Computed values

According to r²SCAN, Pu2Pt2Pb (P4/mbm) has a magnetic moment of 2.05 Bohr magnetons per atom.
At the HSE06 level, Ni2Cu2InBi (P-6m2) shows an enthalpy of formation of 0.01 eV atom⁻¹.
At the PBEsol level, Cu2Li2MoO4 (C2/m) shows a mean atomic volume of 9.8 A^3/atom.
According to r²SCAN, rubidium hexafluorouranate(IV) (Rb2UF6) (P-62m) has a Hill shear modulus of 21.89 GPa, an aggregate Young's modulus Y (VRH) of 57.30 GPa, an elastic constant C11 of 75.80 GPa, an elastic constant C12 of 38.32 GPa, an elastic constant C13 of 24.39 GPa and an elastic constant C33 of 129.0 GPa.
At the r²SCAN level, ZrAuIn (P-42m) shows a mean atomic volume of 23.3 A^3/atom.
According to PET-OMat-S (machine-learned potential), BaPt2BiSb (P2_1/m) has a lowest ω_opt(Γ) (< 0 if imaginary) of 29.99 1/cm.
At the HSE06 level, Sr3In2O5Te (P4/mmm) shows a mean atomic volume of 18.1 A^3/atom.
According to LDA, Ti3SiC (Cmcm) has an enthalpy of formation of -0.88 eV atom⁻¹.
According to PET-OMat-S (machine-learned potential), ZrMo5 (Cmmm) has a bulk modulus B of 210 GPa.
According to HSE06+D3, C2H4N2Se2 (P2_1/c) (cell parameters taken from C2H4N2S2) (remark: doubtful) has a m_h* (harmonic average over directions) of 1.371 m_e.
At the GW (G0W0 from PBEsol) level, W2S3Se (Cm) shows a theoretical bandgap of 1.37 eV.
According to B3PW91, C2H8ClNOGe (P-1) (cell parameters taken from C2H8ClNOSi) has a theoretical direct band gap of 6.049 eV.
At the PBEsol level, CdAl4P4Te (R3m) shows an enthalpy of formation of -0.45 eV atom⁻¹.
According to SevenNet-0 (machine-learned potential), ReIr3 (P6_3/mmc) has a mean atomic volume of 14.6 A^3/atom.
At the PET-OMAD-S (machine-learned potential) level, HfPd4Sn3 (R-3m) shows a mean atomic volume of 18.0 A^3/atom.
According to PET-MAD-S 1.6 (machine-learned potential), La2GaTe (Cmcm) has a bulk modulus B of 50 GPa.